First-principles data

amorphous In-Ga-O with In:Ga = 1:1, In atom (bonded to 4 O; 3.64 Å from the defect) at an O vacancy holding one H (charge -1; as H on metal; the missing O was bonded to 3 In; nearest metals In at 1.6 Å, In at 2.1 Å, Ga at 3.1 Å, In at 3.5 Å and In at 3.6 Å) by LAK on r²SCAN geometries (remark: such values missed their lab check, which had only other elements; a learned potential made the glass; it may ionize in a larger cell; metals trap two of the electrons, and in HSE06 such forms are almost never as stable as charge +1) → quadrupole coupling constant C_Q of ¹¹⁵In -307 MHz
GaAs (gallium arsenide) in No. 216, Te_As at the Ga core of the 30° Shockley partial dislocation, Burgers vector 1/6⟨112⟩, line along ⟨110⟩, glide plane (111), core structure: glide set, with its core atoms paired along the line, one defect per 16.0 Å of line by DFT-r2SCAN → nearest-neighbor distance of Te in bulk, q = +1 2.68 angstrom, Löwdin atomic charge on Te in the bulk (q = +1) 0.30 e